First-principles data

Compound & Space group & Method & Result \\
\hline
Ni$_{2}$PdPt & Cmmm & r2SCAN & number of electrons in occupied 3d states per Ni atom 8.7; occupied Ni 3d band centre relative to E$_{F}$ -2.03 eV; number of electrons in occupied 4d states per Pd atom 9.3; occupied Pd 4d band centre relative to E$_{F}$ -3.23 eV; number of electrons in occupied 5d states per Pt atom 9.0; occupied Pt 5d band centre relative to E$_{F}$ -3.66 eV \\
Au$_{7}$As & Fm-3m & r2SCAN & number of electrons in occupied 5d states per Au atom 9.7; occupied Au 5d band centre relative to E$_{F}$ -4.27 eV; number of electrons in occupied 4s states per As atom 1.9; occupied As 4s band centre relative to E$_{F}$ -10.80 eV; number of electrons in occupied 4p states per As atom 3.5; occupied As 4p band centre relative to E$_{F}$ -4.09 eV \\
Cu$_{4}$ZnSn & F-43m & r2SCAN & number of electrons in occupied 3d states per Cu atom 9.8; occupied Cu 3d band centre relative to E$_{F}$ -3.06 eV; number of electrons in occupied 3d states per Zn atom 10; occupied Zn 3d band centre relative to E$_{F}$ -7.60 eV; number of electrons in occupied 5s states per Sn atom 1.6; occupied Sn 5s band centre relative to E$_{F}$ -7.62 eV \\
W$_{6}$Mn$_{6}$C & Fd-3m & r2SCAN & number of electrons in occupied 5d states per W atom 5.0; occupied W 5d band centre relative to E$_{F}$ -3.02 eV; number of electrons in occupied 3d states per Mn atom 5.8; occupied Mn 3d band centre relative to E$_{F}$ -2.63 eV; number of electrons in occupied 2p states per C atom 3.3; occupied C 2p band centre relative to E$_{F}$ -5.51 eV \\
Ni$_{2}$RuInB & P4/mmm & r2SCAN & number of electrons in occupied 5p states per In atom 2.1; occupied In 5p band centre relative to E$_{F}$ -3.59 eV; number of electrons in occupied 2p states per B atom 2.6; occupied B 2p band centre relative to E$_{F}$ -4.59 eV \\
Ti6RhBi2 & P-62m & r2SCAN & number of electrons in occupied 3d states per Ti atom 2.9; occupied Ti 3d band centre relative to E$_{F}$ -1.52 eV; number of electrons in occupied 4d states per Rh atom 8.2; occupied Rh 4d band centre relative to E$_{F}$ -3.53 eV; number of electrons in occupied 6s states per Bi atom 1.6; occupied Bi 6s band centre relative to E$_{F}$ -12.01 eV \\
uranium ruthenium silicide (URu2Si2) & I4/mmm & r2SCAN & number of electrons in occupied 3p states per Si atom 2.6; occupied Si 3p band centre relative to E$_{F}$ -3.72 eV \\
In$_{2}$GaVO$_{6}$ & R3 & r2SCAN+U & number of electrons in occupied 4p states per Ga atom 0.7; band center ε_4p − E$_{VBM}$ of occupied Ga states -5.25 eV; number of electrons in occupied 3d states per V atom 3.1; band center ε_3d − E$_{VBM}$ of occupied V states -2.13 eV; number of electrons in occupied 2p states per O atom 5.0; band center ε_2p − E$_{VBM}$ of occupied O states -3.88 eV \\
nickel(II) metavanadate & Amm2 & r2SCAN+U & number of electrons in occupied 3d states per Ni atom 8.1; band center ε_3d − E$_{VBM}$ of occupied Ni states -2.55 eV; number of electrons in occupied 3d states per V atom 2.9; band center ε_3d − E$_{VBM}$ of occupied V states -3.51 eV; number of electrons in occupied 2p states per O atom 4.8; band center ε_2p − E$_{VBM}$ of occupied O states -2.59 eV \\
Ce$_{2}$Ni$_{5}$C$_{3}$ & P4/mbm & r2SCAN & number of electrons in occupied 2p states per C atom 3.4; occupied C 2p band centre relative to E$_{F}$ -5.28 eV \\
C$_{22}$H$_{38}$N$_{2}$O$_{6}$S$_{2}$ & P-1 & r2SCAN+rVV10 & number of electrons in occupied 2p states per N atom 3.6; band center ε_2p − E$_{VBM}$ of occupied N states -7.02 eV; number of electrons in occupied 3p states per S atom 1.5; band center ε_3p − E$_{VBM}$ of occupied S states -6.59 eV \\
Ba2Pt3AuSn4 & P-4m2 & r2SCAN & number of electrons in occupied 5s states per Sn atom 1.6; occupied Sn 5s band centre relative to E$_{F}$ -7.49 eV; number of electrons in occupied 5p states per Sn atom 2.9; occupied Sn 5p band centre relative to E$_{F}$ -3.02 eV \\